Computed values

Crystal, Case, Functional, Remark, Result
isolated Au adatom at the A-type step (square microfacet) of Re(0001), -, RPBE, the same calculation in r2SCAN+rVV10 missed its lab check on metal adatoms, "adsorption energy at the step's foot, from the free atom (negative if bound) -3.366 eV"
single interstitial Rh atom in a-Ta3N5, "charge +3, mean over cells' lowest sites", DFT (r2SCAN), this method missed its lab check; a learned potential made the glass, distance from Rh to its nearest atom 1.96 Å
amorphous In-Zn-O with In:Zn = 1:2, "Zn atom (neighbours O at 1.96, 2.00, 2.03 and 2.04 Å; nearest metal Zn at 2.60 Å; 2.56 Å from the defect) at interstitial H (charge +1; as a hydroxyl; nearest metals Zn at 2.5 Å, Zn at 2.6 Å, Zn at 2.6 Å, Zn at 2.7 Å and Zn at 2.9 Å)", DFT (r2SCAN), such values missed their lab check; a learned potential made the glass, quadrupole coupling C_Q of ⁶⁷Zn 24.2 MHz; field-gradient asymmetry η 0.45
H-covered Ge(111) with one adatom bound to each topmost Ge, "etch step (*Ge)GeH2(OH) + HF(g) + H2O(g) → *GeH + GeH2F(OH)(g) + H2O(g) (HF breaking the last Ge-Ge back bond, with H2O as the proton's relay), 1.25 nm² cell", rev-vdW-DF2//r²SCAN+rVV10, not checked against measurements, "co-adsorption energy of both molecules before reaction (negative if bound) -1.01 eV; reaction energy (from the separated reactants to the separated products) -0.03 eV; reaction energy (from the separated reactants to the adsorbed products, before desorption) -0.50 eV; desorption energy of both gaseous products 0.47 eV"
single interstitial Ti atom in a-AlN, Fermi level at mid-gap, HSE06 on r²SCAN geometries, not checked against measurements; a learned potential made the glass; an electronic state is unsure, most stable charge state 1 e
gaseous RhHCl3F, -, r²SCAN-D4//ωB97X-D3(BJ), "the singlet is spin-contaminated, so the true gap may be twice this; a species has a lower, rearranged form", energy of the singlet relative to the triplet 5.6 kJ/mol
amorphous In-Ga-Zn oxide (In:Ga:Zn = 3:1:1), "In atom (neighbours O at 2.11, 2.15, 2.29, 2.34 and 2.60 Å; H at 1.94 Å; nearest metal Ga at 3.38 Å; 1.94 Å from the defect) at an O vacancy holding two H (charge 0; as two H on metals; the missing O was bonded to 4 In; nearest metals In at 2.1 Å, In at 2.2 Å, In at 2.4 Å, In at 2.6 Å and In at 3.8 Å)", LAK ΔSCF on r²SCAN geometries, not checked against measurements; a learned potential made the glass; the structure isn't a minimum in HSE06, core-level In 3d binding-energy shift (relative to its element's mean in the defect-free film) 0.53 eV
"(Mg, Zr)-codoped wurtzite AlN (25% and 25% of cation sites, respectively) with alternating doped and undoped basal planes", "stress-free, Al24Mg12Zr12N48 cell", r²SCAN+rVV10, -, mean Bader charge of Mg 1.69 e; mean Bader charge of Al 2.48 e; mean Bader charge of Zr 2.26 e; mean Bader charge of N -2.23 e